Task: estimate the ωB97X-D3(BJ) result for the first-order saddle point on the gas-phase protolysis pathway from BCl<sub>2</sub>CH<sub>3</sub> + HCl to BCl<sub>3</sub> + CH<sub>4</sub> (singlet reaction channel).
Answer: breaking boron–carbon bond distance 1.72 angstrom, B-C Mayer bond order (breaking bond) 0.81, breaking hydrogen–chlorine bond distance 1.54 angstrom, H-Cl Mayer bond order (breaking bond) 0.46, r(B–Cl) for the bond being formed 2.10 angstrom and forming-bond B-Cl Mayer BO 0.68

Q: What does ωB97X-D3(BJ) give for the reactant complex of the gas-phase ligand exchange Nb(CH3)3Cl2 + BH3 → NbH(CH3)2Cl2 + BH2CH3 (singlet)?
A: The B-C internuclear distance for the bond formed in going from reactants to products is 3.05 angstrom and the Mayer bond index of the B-C bond that the reaction creates is 0.00.

Task: estimate the ωB97X-D3(BJ) result for the reactant complex of the gas-phase ligand exchange B(CH3)3 + SiH3N(CH3)2 → B(CH3)2(N(CH3)2) + SiH3CH3 (singlet).
Answer: B–C separation for the bond that undergoes scission in the reaction 1.63 angstrom, Mayer bond order for the boron–carbon bond that undergoes cleavage in the reaction 1.18, Si–N separation for the bond that undergoes scission in the reaction 1.80 angstrom, Mayer bond order for the silicon–nitrogen bond that undergoes cleavage in the reaction 0.88, B-N internuclear distance for the bond formed in going from reactants to products 1.74 angstrom and Mayer bond index of the B-N bond that the reaction creates 0.57

Q: What does ωB97X-D3(BJ) give for the product complex for the gas-phase ligand-exchange reaction GaH(C<sub>2</sub>H<sub>5</sub>)<sub>2</sub> + BH<sub>3</sub> → GaH<sub>2</sub>(C<sub>2</sub>H<sub>5</sub>) + BH<sub>2</sub>CH<sub>2</sub>CH<sub>3</sub> (spin multiplicity 1)?
A: The B-C internuclear distance for the bond formed in going from reactants to products is 1.60 angstrom and the Mayer bond index of the B-C bond that the reaction creates is 1.10.

Task: estimate the ωB97X-D3(BJ) result for gaseous BMe2(NiPr2)⁺ (doublet, cation of: (diisopropylamino)dimethylborane).
Answer: central atom–ligand distance d(B–C) 1.560 angstrom, interatomic distance d(B-N) 1.506 angstrom, C–B–C interatomic angle 124 degrees and C–B–N valence angle 118 degrees